Compound  Space group  Method  Bulk modulus [GPa]
tetragonal Ca5Rh2Au  I4/mcm  DFT-r2SCAN  41
Ca3LaNi2  C2/m  r2SCAN+rVV10  28
monoclinic Ti4Mn2In5  P2/m  DFT-r2SCAN  83
BaTa4O6  P4/mmm  DFT-r2SCAN  220
MgNi4Al8  I4/mmm  DFT-r2SCAN  131
tetragonal Sr2PtCu3Ge4  P-4m2  DFT-r2SCAN  84
monoclinic Pt5Ge  C2/m  DFT-r2SCAN  227
tetragonal Pd5SbSe  P4/mmm  DFT-r2SCAN  138
tetragonal CuAg4Au4  I4/mmm  DFT-r2SCAN  130
tetragonal Y3ZrZn4  P4/mmm  DFT-r2SCAN  74
orthorhombic Ba2ScAlS5  Cmc2_1  r2SCAN+rVV10  50
TlVTeO6  P312  DFT-r2SCAN  59
rhombohedral Ca2Ni3Rh  R-3m  DFT-r2SCAN  111
Fe4CoAl5  P4/mmm  DFT-r2SCAN  144
La2RuIr3Ga4  P-4m2  DFT-r2SCAN  138
monoclinic Y3Zn2In4  C2/m  DFT-r2SCAN  69
tetragonal Ti2MnCoRh2Ga2  P-4m2  DFT-r2SCAN  162
tetragonal Y2CoGa8  P4/mmm  DFT-r2SCAN  86
KHg(SCN)3  P21/m  DFT-r2SCAN  13
CrCo2B4  Immm  DFT-r2SCAN  297
ZrNb6Sn6  P6/mmm  DFT-r2SCAN  119
ScTi5  P-62m  DFT-r2SCAN  87
K2ZnSb(SH)S3  P-1  DFT-r2SCAN  22
orthorhombic Sr3Mg2Al9  Immm  DFT-r2SCAN  52